Q: What does r2SCAN+rVV10 with HSE06 band edges give for the BaCu2O2 (001) [I4_1/amd]/lanthanum copper oxyselenide (102) [P4/nmm] interface?
A: The valence band discontinuity ΔE_v (positive if higher in BaCu2O2) is -0.73 eV and the conduction band discontinuity ΔE_c (positive if higher in BaCu2O2) is -0.77 eV.

Q: What does r2SCAN+rVV10 give for Fe3Al2Si3 (001) [P-1] with a hafnium ditelluride (0001) [P-3m1] overlayer?
A: The minimum atom–atom distance between film and substrate is 2.58 angstrom and the interface dipole is 0.32 eV.

Task: estimate the HSE06 with spin–orbit coupling result for the In0.625Al0.375As0.5625P0.4375/indium phosphide heterojunction, strained to InP (001).
Answer: conduction band discontinuity ΔE_c (positive if higher in InP) -0.238 eV, valence band discontinuity ΔE_v (positive if higher in In0.625Al0.375As0.5625P0.4375) 0.112 eV, theoretical band gap of In0.625Al0.375As0.5625P0.4375 1.510 eV and theoretical band gap of InP 1.384 eV

Task: estimate the r2SCAN with hybrid band edges result for the a-Ti2Y2O7/single-layer molybdenum disulfide interface (remark: a learned potential made the glass; this method failed its lab check).
Answer: electron tunneling barrier 2.047 eV and hole tunneling barrier 1.086 eV